First-principles data

We ran r2SCAN on r2SCAN+rVV10 geometries on a surface Pt atom (bonded to 9 Pt, and to N of the adsorbate; 0.1 Å above the adsorbate-free surface's top heavy atom; one of 2 alike) beside reacted SiH(NMe2)3 (split into C6H18N3Si (on Pt) and H (on Pt)) on pristine platinum (111) substrate (coverage 0.94 × 10¹⁴ cm⁻²) (remark: other products may be lower) and found that its Bader charge of Pt (ground state) is 0.08 e, its Bader charge of Pt (with the core hole, counting its charge) is 0.11 e and its range of the initial-state Pt 4f7/2 shifts over the like atoms (highest less lowest) is 0.07 eV.